| crystal | space group | case | method | remark | result |
|---|---|---|---|---|---|
| BAs | F-43m | shear displacement of 1/6[11-2] across the (111) slip plane, in the glide set, with 10×10²⁰ free electrons per cm³ | HSE06 on r2SCAN geometries | not checked against measurements | γ_usf with in-plane atomic positions held fixed and relaxation along the plane normal 2556 mJ/m²; generalized stacking fault energy (GSFE) at the end of the slip path, relaxed only normal to the fault plane 70.2 mJ/m² |
| pristine α-Al2O3(0001) | - | ligand transfer O* + Hhfac → O-H* + hfac*, which hands hfac to a top Al atom (originally bonded to 3 O), 1.37 nm² cell | rev-vdW-DF2//r2SCAN+rVV10 | not checked against measurements; a barrierless path may exist; a higher saddle may lie on the way; a lower path may exist; the saddle covers only a later part of the step; the saddle may be that of another motion | activation energy from the initial state 0.55 eV; energy of the TS referenced to the separated reactants -1.90 eV; overall activation barrier (maximum energy increase from any state to a subsequent one) 0.55 eV |
| the aqueous cleavage of the Y-O bond of YF2(H2O)-OY(OH)2(H2O) (a cluster model of Y2O3) by HF | - | 3 further explicit waters, etchant at 1 mol/L, a path on which the metal first binds the new group | PBE0-D3(BJ)/SMD//B3LYP-D4 | this method missed its lab check; includes the metal's uptake of water; the metal may hold too few waters; forms with a further bridge, which can be much lower, were left out | Gibbs free energy of the reactant complex relative to the separated reactants at 25 °C -91.3 kJ/mol; Gibbs free energy of the first transition state (Y-F bond formation) relative to the separated reactants at 25 °C -67.0 kJ/mol; Gibbs energy change at 25 °C from the separated reactants to the first intermediate (bond uncleaved, metal bearing a new group other than water) -103.0 kJ/mol; free energy of intermediate 2, with the bond unbroken and a new non-aqua ligand on the metal centre, relative to the isolated reactants at 25 °C -65.9 kJ/mol; Gibbs free energy of TS3 (Y-O bond cleavage) relative to the separated reactants at 25 °C -65.6 kJ/mol; product-complex free energy at 25 °C, referenced to the free reactants -81.9 kJ/mol |
| PtCl3(OH)²⁻ (aq) | - | square planar, singlet | ωB97M-V/SMD//B3LYP-D4 with 12 explicit outer waters | - | sum of IAO charges on the outer-shell water molecules -0.43 e |